Simulation summary

r2SCAN gives YCH [C2/m, monoclinic] (species: H2) an energy given off on taking up H2 of 1.16 eV per molecule and a mass that the first step takes up as H2 of 0.99 %.